With ωB97M-V/C-PCM//B3LYP-D4, we obtain for the aqueous cleavage of the Ge-O bond of Ge(GeH3)3-OGeH3 (a cluster model of germanium's native oxide) by H2O2 (keeping its O-O bond) (1 M etchant, +3 explicit H2O, direct reaction, no adduct formed) (remark: this method missed its lab check; no saddle was found, so a constrained structure stands in for it) a Gibbs energy of the transition state relative to the separated reactants (Ge-O forms and Ge-O breaks, 25 °C) of 137.2 kJ/mol.